* C [Fd-3m], Mo on C's site, net spin 2 μB at charge 0 and 1 μB at charge -1: r2SCAN meta-GGA (remark: this method missed its lab check) acceptor ionization energy (-1/0) 3.54 eV, (-1/0) defect level below the bottom of the conduction band 0.82 eV
* interstitial N2 in a-InGaZnO4, relative to N2 in the gas phase, Fermi level at the CBM, averaged over positions next to voids: HISS (remark: a learned potential made the glass; not checked against measurements; without dispersion) E_form, charge state 0 1.07 eV